Within DFT-r2SCAN, trigonal Pd-Ag-Sn compound PdAgSn2 (space group P-3m1, No. 164) is found to have an occupation n_4d per Pd atom of 9.3, a barycentre of the filled part of the Pd 4d band referenced to the Fermi energy of -3.57 eV, an occupation n_4d per Ag atom of 9.8, a barycentre of the filled part of the Ag 4d band referenced to the Fermi energy of -5.24 eV, an occupation n_5s per Sn atom of 1.6 and a barycentre of the filled part of the Sn 5s band referenced to the Fermi energy of -7.23 eV.
triclinic C18H28MnN6O2S2 (space group P-1, No. 2) was studied in r2SCAN+rVV10, where its VB1–VB2 splitting in the spin channel of the VBM equals 0.74 eV and its separation of the valence-band edges of the two spin channels equals 1.19 eV.
tetragonal Zn-Ga-Al compound ZnGa4Al4 (space group I4/mmm, No. 139) was studied in DFT-r2SCAN, where its Vzz(Zn) equals 0.80 ×10²¹ V/m², its zinc electric field gradient (EFG) asymmetry parameter equals 0.00, its Zn quadrupolar coupling magnitude equals 2.36 MHz, its highest-frequency Zn NQR line equals 0.707 MHz, its Vzz(Ga) equals 1.83 ×10²¹ V/m² and its gallium electric field gradient (EFG) asymmetry parameter equals 0.34.
orthorhombic CrOF (space group Cmcm, No. 63) was studied in r2SCAN+U+rVV10, where its mean Cr spin magnetic moment including the spin polarization it induces equals 3 μB.
Within DFT-r2SCAN, triclinic C19H17NS (space group P-1, No. 2) is found to have a band gap Eg neglecting spin-orbit coupling (r2SCAN) of 3.86 eV.
PdPt3Al4 (space group R3) was studied in DFT-r2SCAN, where its calculated bandgap energy equals 0.00 eV.
monoclinic cesium potassium telluride (CsKTe5) (space group Cm, No. 8) was studied in r2SCAN+rVV10, where its stiffness coefficient c46 equals -4.4 GPa.
Within r2SCAN+rVV10 shifted to the HSE06 gap, triclinic C9H4Cl3IO (space group P-1, No. 2) is found to have a direct-transition absorption onset at α = 1 × 10⁴ cm⁻¹ of 4.41 eV, a calculated excess of the optical onset over the energy gap of 0.05 eV, a direct-transition absorption onset at α = 10 × 10⁴ cm⁻¹ of 4.70 eV, an α_direct at λ = 589 nm of 0.00 per μm and a limiting efficiency of a 0.5-micrometre-thick solar cell based on the direct absorption spectrum of 0.0 %.
Within r2SCAN+U, K2Fe(HPO4)(H2PO4)F2 (space group P21) is found to have a magnetization M of 0.28 μB per atom.
monoclinic zirconium platinum tin germanide (Zr2Pt2SnGe) (space group Pm, No. 6) was studied in r2SCAN shifted to the HSE06 gap, where its refractive index along the b axis at 589 nm equals 5.05, its refractive index at 589 nm in a direction 8° from the a axis equals 5.06 and its n(589 nm) nearly ⊥ ab equals 5.06.
Within DFT-r2SCAN, hexagonal Zr-Ru-Rh-Ga compound Zr3Ru2RhGa3 (space group P-62m, No. 189) is found to have an occupation n_4s per Ga atom of 1.1, a barycentre of the filled part of the Ga 4s band referenced to the Fermi energy of -6.88 eV, an occupation n_4p per Ga atom of 2.2 and a barycentre of the filled part of the Ga 4p band referenced to the Fermi energy of -2.87 eV.
Na3ZrF8 (space group Cmcm) was studied in DFT-r2SCAN, where its magnetization M equals 0.00 μB per atom.